{"formula": "ScHfN", "sg": "P3m1", "xc": "HSE06", "remark": "doubtful: it includes the strain energy of another functional's geometry", "formation energy [eV/atom]": -1.29}